At the r2SCAN+D3(BJ) level, HfSeH<sub>2</sub> (space group No. 166) (biaxially strained by -3% in the (0001) plane) shows a lowest optical-branch frequency at the BZ center (negative for an imaginary mode) of 49.71 1/cm.